DFT results

Heusler Co2FeSn in Fm-3m, (311) surface / r2SCAN / work function 4.20 eV
Cs$_2$ZnSnTe$_4$ in Fddd, no. 70 / HSE06 / computed band gap 1.78 eV
wurtzite magnesium monosulfide / GW (G₀W₀@r²SCAN) / computed band gap 5.60 eV
Cu$_2$MnTi$_2$O$_8$ in C2, no. 5 / r²SCAN+U (remark: the magnetic order is undecided) / net moment 0.00 μB/atom
NH$_4$H$_2$PO$_4$ in P2$_1$2$_1$2$_1$, no. 19 / r²SCAN, static, by perturbation theory / largest static d for like polarisations 0.32 pm/V / powder-averaged static d 0.24 pm/V
strontium zincate in Pnma, no. 62 / r2SCAN / density 5.58 g/cm³ / energy above competing phases -13 meV/atom / cohesive energy 4.54 eV/atom
Ba$_2$SrCoO$_4$(O$_2$) in P$\bar{1}$, no. 2 / r²SCAN+U / bulk modulus 62 GPa
Bi8Zr3Ti5O28 in P1 / HSE06 / computed least direct gap 4.03 eV / computed band gap with spin-orbit coupling 3.68 eV / density 7.22 g/cm³ / energy above competing phases 24 meV/atom
Al2GeTe in I-42d / r2SCAN / energy of formation -0.27 eV/atom
SrTh$_3$Si$_8$ in P6/mmm, no. 191 / r2SCAN / density 6.69 g/cm³ / energy above competing phases 30 meV/atom / cohesive energy 5.29 eV/atom / states at Fermi level 0.49 per eV per atom
MgS$_2$ in Pa$\bar{3}$, no. 205, temperature: 300 / HSE06 / lattice thermal conductivity along c at 300 K by the Boltzmann equation in HSE06 10.91 W/(m K)
BaSrPdO$_3$ in Fddd, no. 70 / HSE06 / computed least direct gap 2.11 eV / computed band gap with spin-orbit coupling 2.12 eV
Al$_2$Ti$_2$SnGeSiO$_{13}$ in P3, no. 143 / r2SCAN (remark: without LO-TO splitting) / top optical phonon 1165 cm-1
Cu3SiAsSe3 in Pmn21 / r2SCAN / computed band gap 0.00 eV
ordered In$_{0.5}$Al$_{0.5}$N in I$\bar{4}$2d, no. 122 / DD-r²SCANH with spin-orbit coupling / computed band gap 2.99 eV; vs lab value: In0.5Al0.5N (alloy, wurtzite, P63mc): optical gap 2.56 eV (film, sputtered on sapphire, degenerate n-type 10^20-10^21 cm-3, Burstein-Moss shifted)
tantalum diarsenide in C2/m, no. 12 / r²SCAN+rVV10 / energy of formation -0.56 eV/atom